Calculated properties

- 2H-aluminium nitride, Fe_Al, charge 0, spin 5/2, about C3v symmetry, nucleus: Al with 4 N at 1.88 to 1.90 Å, 3.09 Å from the atom with the most spin, mean of 3 alike: r²SCAN on HSE06 geometries (remark: the isotropic part lacks core polarization) isotropic ²⁷Al hyperfine coupling a 1.89 MHz, axial ²⁷Al hyperfine coupling b (A∥ = a + 2b) 0.69 MHz